DFT results

Formula	Case	Theory	Remark	Result
Al(CH3)3_ad → Al(CH3)2_ad + CH3_ad on F-precovered Al3Ta(110) (Al-term., 15.1 F_ad/nm²)	in-plane cell area 1.4 nm²	RPBE//rev-vdW-DF2	the layer has a lower arrangement that the search missed; the surface itself rearranges; counts from the reactant's rearranged layer; the top may be too high, as its layer is in a higher form than the reactant's; the search may have missed a lower arrangement of the layer; may include a further rebuilding of the surface; the path may rise further; any barrier to entering the layer is left out; only an estimate, as no saddle converged	E_a,app (from the gas-phase reactant) 0.31 eV
the reaction Zn(C2H5)2* → Zn(C2H5)* + C2H5* on Ir(111) precovered with 1.9 hfac per nm²	1.61 nm² cell, hfac: hexafluoroacetylacetonate	RPBE//rev-vdW-DF2	further bonds break past the saddle	E_a,app (from the gas-phase reactant) 0.93 eV
BI3* dissociation to BI2* + I* at the (321) surface of molybdenum	-	rev-vdW-DF2	this method missed its lab check; the saddle is mainly another motion than the bond's breaking; a reactant or product has no intact minimum; further bonds break past the saddle	E_a,app (from the gas-phase reactant) -2.14 eV
elementary step HCOOH* → HCO* + OH* on Ru(10-15) at an O precoverage of 8.9 nm⁻²	in-plane cell area 1.35 nm²	rev-vdW-DF2	this method missed its lab check on clean surfaces' barriers; the barrier may be too high, as the path starts above the reactants' lowest state; the layer rearranges into a higher form than its reference, and a lower one may exist; the search may have missed a lower arrangement of the layer; any barrier to entering the layer is left out	E_a,app (from the gas-phase reactant) 0.30 eV
Si3H8* dissociation to SiH3SiHSiH3* + H* on the Ru/Si termination of CsCl-type RuSi(110), O-precovered at 12.3 nm⁻²	in-plane cell area 0.97 nm²	RPBE//rev-vdW-DF2	the layer has a lower arrangement that the search missed; the barrier may be too high, as the path starts above the reactants' lowest state; the surface itself rearranges; counts from the reactant's rearranged layer; the top may be too high, as its layer is in a higher form than the reactant's; the search may have missed a lower arrangement of the layer; may include a further rebuilding of the surface; a lower path, on which other bonds change too, may exist; any barrier to entering the layer is left out	E_a,app (from the gas-phase reactant) 1.39 eV
NbBr5* → NbBr4* + Br* on the Si-terminated NbSi2(10-12) surface with 6.5 CH3/nm² preadsorbed	in-plane cell area 1.53 nm²	r²SCAN+rVV10//rev-vdW-DF2	the same calculation in rev-vdW-DF2 missed its lab check on clean surfaces' barriers; the barrier may be far too high, as the path may not begin at the reactant's lowest pose; the surface itself rearranges; the layer rearranges into a higher form than its reference, and a lower one may exist; may include a further rebuilding of the surface; any barrier to entering the layer is left out; only an estimate, as no saddle converged	E_a,app (from the gas-phase reactant) -0.29 eV
reaction SiHCl3* → SiHCl2* + Cl* on Si-terminated CoSi2(111) precovered with 2.7 Me-amd per nm²	1.49 nm² cell, Me-amd: N,N'-dimethylacetamidinate	RPBE//rev-vdW-DF2	the layer has a lower arrangement that the search missed; the barrier may be too low, as DFT didn't follow the whole path	E_a,app (from the gas-phase reactant) 1.62 eV
decomposition of adsorbed SiHCl3 to adsorbed SiCl3 and adsorbed H on silicon-terminated tetragonal MoSi2(112) with 16.9 extra silicon atoms preadsorbed per square nanometer	in-plane cell area 1.24 nm²	rev-vdW-DF2	this method missed its lab check on clean surfaces' barriers; the layer has a lower arrangement that the search missed; the surface itself rearranges; counts from the reactant's rearranged layer	E_a,app (from the gas-phase reactant) -0.09 eV; ΔΔE_TS (covered − clean, each vs. gas phase) -0.19 eV